First-principles data

r2SCAN meta-GGA predicts that Cl2 O1 Sr2 (space group No. 65) has a me* of 0.62 m_0.
optB88-vdW gives YScIn2N4 (space group Cm) (+1.5% shear strain between [001] and [010]) a me* of 0.13 m_0.
DFT-LDA predicts that Ga1 N6 Sc5 (space group No. 187) (uniaxial strain ε = +3% along [0001]) has a me* of 0.51 m_0.
RPBE predicts that Ga2Se3 (space group P6122) (at 6 GPa) has a me* of 0.35 m_0.